First-principles data

YTaBi2O8 [#71]; PBEsol; G_Hill 61.25 GPa; polycrystalline Young's modulus (Hill) 161.9 GPa; highest Γ-point phonon frequency of the simulation cell 785.1 cm-1; Hill-averaged Poisson ratio 0.322; isotropic aggregate VP 5.410 km s⁻¹; shear sound speed (polycrystalline) 2.775 km s⁻¹
HfGe [#62], on the lattice of HfSi; PET-OMat-S (machine-learned potential); G_Hill 71.94 GPa; polycrystalline Young's modulus (Hill) 188.7 GPa; Hill-averaged Poisson ratio 0.311; isotropic aggregate VP 4.652 km s⁻¹; shear sound speed (polycrystalline) 2.434 km s⁻¹; Debye temperature from elastic constants 314.2 K
Mg2CdZnTe4 [#6]; SevenNet-l3i5 (machine-learned potential); G_Hill 13.22 GPa; polycrystalline Young's modulus (Hill) 35.25 GPa; Hill-averaged Poisson ratio 0.334; isotropic aggregate VP 3.417 km s⁻¹; shear sound speed (polycrystalline) 1.707 km s⁻¹; Debye temperature from elastic constants 176.5 K
TiCo7 [#225]; MEAM (force field); G_Hill 54.57 GPa; polycrystalline Young's modulus (Hill) 149.5 GPa; elastic constant C11 217.0 GPa; elastic constant C12 179.1 GPa; elastic constant C44 106.9 GPa; Hill-averaged Poisson ratio 0.370
Sc4PSeS2 [#10]; PET-OMat-S (machine-learned potential); G_Hill 52.31 GPa; polycrystalline Young's modulus (Hill) 131.6 GPa; Hill-averaged Poisson ratio 0.258; isotropic aggregate VP 6.404 km s⁻¹; shear sound speed (polycrystalline) 3.657 km s⁻¹; Debye temperature from elastic constants 455.2 K
TiMo3V2N6 [#156]; PET-OMat-S (machine-learned potential); G_Hill 209.4 GPa; polycrystalline Young's modulus (Hill) 515.7 GPa; elastic constant C11 520.2 GPa; elastic constant C12 161.4 GPa; elastic constant C13 211.8 GPa; elastic constant C33 712.5 GPa
V2InGe [#123]; PET-OMat-S (machine-learned potential); G_Hill 41.22 GPa; polycrystalline Young's modulus (Hill) 108.5 GPa; elastic constant C11 154.0 GPa; elastic constant C12 73.63 GPa; elastic constant C13 77.83 GPa; elastic constant C33 122.7 GPa
Sr2HgGe [Pm-3m]; PBEsol; G_Hill 19.80 GPa; polycrystalline Young's modulus (Hill) 50.06 GPa; Hill-averaged Poisson ratio 0.264; isotropic aggregate VP 3.091 km s⁻¹; shear sound speed (polycrystalline) 1.750 km s⁻¹; Debye temperature from elastic constants 189.0 K
Hf2ZrTaO8 [Pmm2]; MACE-MPA-0 (machine-learned potential); G_Hill 22.24 GPa; polycrystalline Young's modulus (Hill) 62.84 GPa; Hill-averaged Poisson ratio 0.413; isotropic aggregate VP 5.448 km s⁻¹; shear sound speed (polycrystalline) 2.097 km s⁻¹; Debye temperature from elastic constants 257.8 K
Sr4CaHg [P4/mmm]; PET-OMAD-S (machine-learned potential); G_Hill 10.43 GPa; polycrystalline Young's modulus (Hill) 25.82 GPa; elastic constant C11 35.29 GPa; elastic constant C12 5.34 GPa; elastic constant C13 11.25 GPa; elastic constant C33 22.47 GPa
La3Al4Ge2 [#12]; MACE-MPA-0 (machine-learned potential); G_Hill 45.60 GPa; polycrystalline Young's modulus (Hill) 111.7 GPa; Hill-averaged Poisson ratio 0.224; isotropic aggregate VP 5.017 km s⁻¹; shear sound speed (polycrystalline) 2.991 km s⁻¹; Debye temperature from elastic constants 340.6 K
Hg2Zn4SeTe5 [P3m1]; PBEsol; G_Hill 19.36 GPa; polycrystalline Young's modulus (Hill) 51.21 GPa; elastic constant C11 75.69 GPa; elastic constant C12 33.84 GPa; elastic constant C13 31.36 GPa; elastic constant C33 90.16 GPa
Ca3Cu3As2Sb [#189]; MACE-MPA-0 (machine-learned potential); G_Hill 36.02 GPa; polycrystalline Young's modulus (Hill) 90.46 GPa; elastic constant C11 95.61 GPa; elastic constant C12 35.04 GPa; elastic constant C13 44.62 GPa; elastic constant C33 122.8 GPa
Co3CuNi2 [#156]; MACE-MPA-0 (machine-learned potential); G_Hill 95.07 GPa; polycrystalline Young's modulus (Hill) 245.7 GPa; elastic constant C11 353.8 GPa; elastic constant C12 139.9 GPa; elastic constant C13 103.7 GPa; elastic constant C33 371.9 GPa
Mg4La2NdPd4 [#71]; MACE-MPA-0 (machine-learned potential); G_Hill 19.23 GPa; polycrystalline Young's modulus (Hill) 52.01 GPa; Hill-averaged Poisson ratio 0.352; isotropic aggregate VP 3.683 km s⁻¹; shear sound speed (polycrystalline) 1.758 km s⁻¹; Debye temperature from elastic constants 207.2 K
Cd2Zn5Te7 [#160]; PET-OMAD-S (machine-learned potential); G_Hill 19.90 GPa; polycrystalline Young's modulus (Hill) 52.11 GPa; elastic constant C11 75.48 GPa; elastic constant C12 30.99 GPa; elastic constant C13 28.09 GPa; elastic constant C33 84.65 GPa